HSE06 predicts that YSnON (space group R3m) has a theoretical smallest direct gap of 2.65 eV and a theoretical energy gap including spin-orbit interaction of 2.32 eV.

r2SCAN+rVV10 predicts that SeO (selenium monoxide) (space group P1) has a theoretical density of 4.51 g/cm³, a formation energy with respect to competing phases of 25 meV/atom, a cohesive energy of 3.32 eV/atom and a total DOS at the Fermi energy of 0.06 per eV per atom.

r2SCAN, calibrated predicts that Co4NiIr5 intermetallic (space group P2/c) (element: Ir) has an IS (¹⁹³Ir) of 0.57 mm/s.

r2SCAN+rVV10 gives La2CoSb3 (lanthanum cobalt antimonide) (space group P-1) a theoretical E_gap of 0.0 eV.

PBEsol+DMFT at 600 K with a fixed double counting, paramagnetic predicts that Ti3Mn3O (titanium manganese oxide) (space group Fd-3m) (double counting: fixed, bands: pbesol, kelvin: 600) has a DMFT gap in the paramagnetic phase of 0.0 eV, a DMFT quasiparticle mass enhancement m*/mb of 1.86, a coefficient of the T-linear electronic heat capacity per formula unit in DMFT of 45.3 mJ/(mol K²), a local magnetic moment at long times in dynamical mean-field theory of 1.00 μB and a DMFT local moment μ_loc (instantaneous) of 2.32 μB.

r2SCAN predicts that Ca2MnAl3 intermetallic (space group C2) has a modulus of rigidity (G) of 44 GPa and an elastic modulus of 104 GPa.

r2SCAN predicts that Li2Zn3P2H2 (space group P42/nmc) has a ΔEf of -0.3 eV/atom.

r2SCAN predicts that Sr5V6O18 (strontium vanadium oxide) (space group Cmmm) has a modulus of rigidity (G) of 119 GPa and an elastic modulus of 294 GPa.

HSE06 predicts that CsNbN2 (cesium niobium nitride) (space group Fd-3m) has a theoretical smallest direct gap of 2.61 eV, a theoretical density of 4.84 g/cm³ and a formation energy with respect to competing phases of 5 meV/atom.

r2SCAN gives Y2TaO5 (space group P-1) a magnetic moment per atom of 0.0 μB/atom.

r2SCAN+rVV10 predicts that GdSI (space group Pmmn) has a theoretical E_gap of 2.7 eV.

r2SCAN+rVV10 gives Cu4(SO4)Se (space group P213) a ΔEf of -0.6 eV/atom.

r2SCAN+rVV10 predicts that Sc4Se5 (scandium selenide) (space group C2/c) has a theoretical density of 4.83 g/cm³, a formation energy with respect to competing phases of 14 meV/atom, a cohesive energy of 5.33 eV/atom and a total DOS at the Fermi energy of 0.45 per eV per atom.

r2SCAN+rVV10 gives YNbPd2Se5 (yttrium niobium palladium selenide) (space group C2) a ΔEf of -1.0 eV/atom.

r2SCAN predicts that Ca2TiO4 (space group Pbam) has a magnetic moment per atom of 0.0 μB/atom.

PBEsol+DMFT at 600 K with a fixed double counting, paramagnetic predicts that CoNi6Ga intermetallic (space group P4/mmm) has a DMFT gap in the paramagnetic phase of 0.0 eV, a DMFT quasiparticle mass enhancement m*/mb of 2.45, a coefficient of the T-linear electronic heat capacity per formula unit in DMFT of 137.8 mJ/(mol K²), a largest unscreened (instantaneous) local moment along one axis within DMFT of 1.79 μB and a maximum persistent local moment μ_loc (one Cartesian component, paramagnetic DMFT) of 1.36 μB.

PBEsol+DMFT at 600 K with a fixed double counting, paramagnetic gives VPd5 intermetallic (space group P4/mmm) (double counting: fixed, bands: pbesol, kelvin: 600) a DMFT gap in the paramagnetic phase of 0.0 eV, a DMFT quasiparticle mass enhancement m*/mb of 1.50, a coefficient of the T-linear electronic heat capacity per formula unit in DMFT of 12.9 mJ/(mol K²), a maximum persistent local moment μ_loc (one Cartesian component, paramagnetic DMFT) of 0.86 μB and a largest unscreened (instantaneous) local moment along one axis within DMFT of 2.09 μB.

r2SCAN gives La3Ru2In3 (space group C2/m) a mean atomic volume of 26 Å³/atom.

HSE06 predicts that Li3LaAs2 (lithium lanthanum arsenide) (space group P-3m1) has a theoretical smallest direct gap of 1.36 eV.

r2SCAN gives Mn2Fe3F15 (manganese iron fluoride) (space group C2/c) a mean atomic volume of 12 Å³/atom.

r2SCAN+rVV10 predicts that the (0001) surface of BaSn2As2 (barium tin arsenide) (space group R-3m) has a surface energy γ of 0.3 J/m^2.

HSE06 gives YOsO4 (space group Pc) a ΔEf of -2.1 eV/atom.

r2SCAN+U gives pyroxmangite (manganese metasilicate) (space group P-1) a modulus of rigidity (G) of 47 GPa and an elastic modulus of 122 GPa.

r2SCAN predicts that Hf2SiO6 (space group P312) has a ΔEf of -3.3 eV/atom.